Calculated properties

1. 4H-carborundum in P63mc, interstitial hydrogen adjacent to a carbon-on-silicon antisite, 4H polytype, charge 0, spin 1/2, on the hexagonal site of Si, about Cs symmetry, nucleus: C with 1 C at 1.57 Å and 3 Si at 1.91 to 2.00 Å, 1.57 Å from the atom with the most spin: HSE smallest-magnitude principal value of the ¹³C hyperfine tensor -21.2 MHz, ¹³C hyperfine tensor eigenvalue with the second-largest absolute value -21.8 MHz, principal ¹³C hyperfine coupling constant of largest magnitude -23.2 MHz, core-polarization contribution to the ¹³C isotropic hyperfine coupling constant 2.58 MHz